Calculated properties

* Al(N(CH3)2)2F adsorbed on Al-terminated RuAl(100): rev-vdW-DF2 shortest bond from adsorbate Al to surface Ru 2.50 Å, shortest bond from adsorbate Al to surface Al 2.59 Å, shortest bond from adsorbate N to surface Al 2.13 Å, shortest bond from adsorbate F to surface Al 1.90 Å, Al-N bond length within the adsorbate 1.94 Å, longest C-N bond length within the adsorbate 1.48 Å
* AlMe2Cl adsorbed on bare Ru(10-10), coverage 1.09 per nm², intact: r2SCAN+rVV10 (remark: at best metastable, as a reacted form is lower in r2SCAN+rVV10) shortest bond from adsorbate Al to surface Ru 2.48 Å, shortest bond from adsorbate Cl to surface Ru 2.55 Å, shortest bond from adsorbate C to surface Ru 2.22 Å, largest change in Al-C bond length on adsorption 0.298 Å, largest change in Al-Cl bond length on adsorption 0.150 Å, largest change in C-H bond length on adsorption 0.032 Å